First-principles data

According to r²SCAN, a (210) slab of orthorhombic Cu₂NaO₂ [Pnma] (slab: large) has a DFT-r2SCAN adsorption energy of atomic sulfur of 0.35 eV.
At the r²SCAN level, orthorhombic La₄Te₃Zn [Cmmm] (slab: large) (remark: −2.85 eV on another face) shows a DFT-r2SCAN adsorption energy of atomic sulfur of -3.13 eV.